Computed values

According to r2SCAN meta-GGA, Co6Pt12Cu (R-3) has a mean Bader basin volume (Co) of 10.0 Å³, a mean Bader basin volume (Pt) of 16.3 Å³ and a mean Bader basin volume (Cu) of 10.1 Å³.

According to r2SCAN meta-GGA, La2PdGa8 (P4/mmm) has a mean Bader basin volume (La) of 21.4 Å³, a mean Bader basin volume (Pd) of 20.0 Å³ and a mean Bader basin volume (Ga) of 20.5 Å³.

According to r2SCAN meta-GGA, GaRuNiMg (Pmmm) has a mean Bader basin volume (Mg) of 4.8 Å³, a mean Bader basin volume (Ni) of 15.3 Å³, a mean Bader basin volume (Ru) of 19.9 Å³ and a mean Bader basin volume (Ga) of 13.3 Å³.

At the r2SCAN meta-GGA level, AuAgRhSc (Pmmm) shows a mean Bader basin volume (Sc) of 10.1 Å³, a mean Bader basin volume (Rh) of 18.9 Å³, a mean Bader basin volume (Ag) of 16.7 Å³ and a mean Bader basin volume (Au) of 20.6 Å³.

According to r2SCAN meta-GGA, ScKHBP2O9 (P-1) has a mean Bader basin volume (K) of 19.7 Å³, a mean Bader basin volume (Sc) of 8.4 Å³, a mean Bader basin volume (H) of 2.5 Å³, a mean Bader basin volume (B) of 1.1 Å³, a mean Bader basin volume (P) of 2.7 Å³ and a mean Bader basin volume (O) of 15.8 Å³.

According to r2SCAN meta-GGA, ZnZr8C4 (I4/m) has a mean Bader basin volume (Zr) of 16.8 Å³, a mean Bader basin volume (Zn) of 28.2 Å³ and a mean Bader basin volume (C) of 15.1 Å³.

At the r2SCAN meta-GGA level, Co6LiGe6 (P6/mmm) shows a mean Bader basin volume (Li) of 3.4 Å³, a mean Bader basin volume (Co) of 11.5 Å³ and a mean Bader basin volume (Ge) of 15.2 Å³.

At the r2SCAN+rVV10 level, Ag2HgGeSe3S (Cm) shows a mean Bader basin volume (Ag) of 22.5 Å³, a mean Bader basin volume (Hg) of 26.2 Å³, a mean Bader basin volume (Ge) of 15.3 Å³, a mean Bader basin volume (Se) of 29.1 Å³ and a mean Bader basin volume (S) of 25.7 Å³.

According to r2SCAN meta-GGA, Sc3AuAl3Si2 (P-62m) has a mean Bader basin volume (Sc) of 11.6 Å³, a mean Bader basin volume (Au) of 33.9 Å³, a mean Bader basin volume (Al) of 9.5 Å³ and a mean Bader basin volume (Si) of 29.7 Å³.

According to r2SCAN meta-GGA, CsBC4N4 (I4_1/a) has a mean Bader basin volume (Cs) of 38.0 Å³, a mean Bader basin volume (B) of 1.9 Å³, a mean Bader basin volume (C) of 12.0 Å³ and a mean Bader basin volume (N) of 23.5 Å³.

At the r2SCAN meta-GGA level, TiRhPdCu (F-43m) shows a mean Bader basin volume (Ti) of 9.1 Å³, a mean Bader basin volume (Rh) of 17.6 Å³, a mean Bader basin volume (Pd) of 17.0 Å³ and a mean Bader basin volume (Cu) of 11.5 Å³.

At the r2SCAN meta-GGA level, ZnAu2(SO4)4 (Fdd2) shows a mean Bader basin volume (Zn) of 8.6 Å³, a mean Bader basin volume (Au) of 19.2 Å³, a mean Bader basin volume (S) of 3.6 Å³ and a mean Bader basin volume (O) of 15.0 Å³.

At the r2SCAN meta-GGA level, CdAg2Na2Cl6 (C2/m) shows a mean Bader basin volume (Na) of 9.1 Å³, a mean Bader basin volume (Ag) of 19.8 Å³, a mean Bader basin volume (Cd) of 16.0 Å³ and a mean Bader basin volume (Cl) of 29.9 Å³.

At the r2SCAN meta-GGA level, Rh3MgY4O12 (P-1) shows a mean Bader basin volume (Y) of 11.9 Å³, a mean Bader basin volume (Mg) of 4.3 Å³, a mean Bader basin volume (Rh) of 11.3 Å³ and a mean Bader basin volume (O) of 11.8 Å³.

At the r2SCAN+rVV10 level, Sn2SrRb2Te4 (C2/m) shows a mean Bader basin volume (Rb) of 29.5 Å³, a mean Bader basin volume (Sr) of 20.5 Å³, a mean Bader basin volume (Sn) of 28.1 Å³ and a mean Bader basin volume (Te) of 51.1 Å³.

At the r2SCAN meta-GGA level, ZnNi2 (Pnma) shows a mean Bader basin volume (Ni) of 11.4 Å³ and a mean Bader basin volume (Zn) of 10.8 Å³.

According to r2SCAN meta-GGA, Ga2InLa8 (C2/m) has a mean Bader basin volume (La) of 30.8 Å³, a mean Bader basin volume (In) of 42.5 Å³ and a mean Bader basin volume (Ga) of 34.3 Å³.

At the r2SCAN+rVV10 level, EuTlBr3 (Cmcm) shows a mean Bader basin volume (Tl) of 31.5 Å³, a mean Bader basin volume (Eu) of 20.9 Å³ and a mean Bader basin volume (Br) of 39.0 Å³.

At the r2SCAN+U level, PtCuO2 (Pmna) shows a mean Bader basin volume (Cu) of 10.0 Å³, a mean Bader basin volume (Pt) of 17.6 Å³ and a mean Bader basin volume (O) of 9.8 Å³.

At the r2SCAN meta-GGA level, K2MgSe2O6 (R-3m) shows a mean Bader basin volume (K) of 18.3 Å³, a mean Bader basin volume (Mg) of 4.8 Å³, a mean Bader basin volume (Se) of 13.8 Å³ and a mean Bader basin volume (O) of 15.7 Å³.

At the r2SCAN meta-GGA level, SnSc4SiC2 (P-6m2) shows a mean Bader basin volume (Sc) of 10.6 Å³, a mean Bader basin volume (Sn) of 32.8 Å³, a mean Bader basin volume (Si) of 28.0 Å³ and a mean Bader basin volume (C) of 17.7 Å³.

At the r2SCAN meta-GGA level, Hf7N8 (P-1) shows a mean Bader basin volume (Hf) of 10.9 Å³ and a mean Bader basin volume (N) of 13.3 Å³.

According to r2SCAN meta-GGA, In4Zn3AuBa2 (P-4m2) has a mean Bader basin volume (Ba) of 27.9 Å³, a mean Bader basin volume (Au) of 28.4 Å³, a mean Bader basin volume (Zn) of 21.8 Å³ and a mean Bader basin volume (In) of 27.0 Å³.

According to r2SCAN+U, Cr2BaO4 (Pmmn) has a mean Bader basin volume (Ba) of 25.8 Å³, a mean Bader basin volume (Cr) of 7.8 Å³ and a mean Bader basin volume (O) of 13.3 Å³.

According to r2SCAN meta-GGA, Pt8La2B (Amm2) has a mean Bader basin volume (La) of 19.2 Å³, a mean Bader basin volume (Pt) of 19.0 Å³ and a mean Bader basin volume (B) of 7.0 Å³.

According to r2SCAN+U, Mo4Sm4O11 (Pbam) has a mean Bader basin volume (Sm) of 15.5 Å³, a mean Bader basin volume (Mo) of 12.3 Å³ and a mean Bader basin volume (O) of 13.1 Å³.

At the r2SCAN meta-GGA level, La2SiP4 (P2_1/m) shows a mean Bader basin volume (La) of 21.3 Å³, a mean Bader basin volume (Si) of 9.0 Å³ and a mean Bader basin volume (P) of 27.4 Å³.

At the r2SCAN+U level, BaFe2Nb2P6O24 (R3) shows a mean Bader basin volume (Ba) of 24.9 Å³, a mean Bader basin volume (Fe) of 7.4 Å³, a mean Bader basin volume (Nb) of 8.9 Å³, a mean Bader basin volume (P) of 2.8 Å³ and a mean Bader basin volume (O) of 15.9 Å³.

At the r2SCAN+rVV10 level, CsRbHBr3 (Cmcm) shows a mean Bader basin volume (Cs) of 40.5 Å³, a mean Bader basin volume (Rb) of 30.0 Å³, a mean Bader basin volume (H) of 3.9 Å³ and a mean Bader basin volume (Br) of 46.5 Å³.

At the r2SCAN+rVV10 level, BiSrNa (P-62m) shows a mean Bader basin volume (Na) of 10.7 Å³, a mean Bader basin volume (Sr) of 23.6 Å³ and a mean Bader basin volume (Bi) of 64.7 Å³.

At the r2SCAN+U level, Mn3Ca4O10 (Pbca) shows a mean Bader basin volume (Ca) of 11.2 Å³, a mean Bader basin volume (Mn) of 6.5 Å³ and a mean Bader basin volume (O) of 12.0 Å³.

At the r2SCAN+rVV10 level, AlBa3P3 (P2_1/c) shows a mean Bader basin volume (Ba) of 28.9 Å³, a mean Bader basin volume (Al) of 6.8 Å³ and a mean Bader basin volume (P) of 39.6 Å³.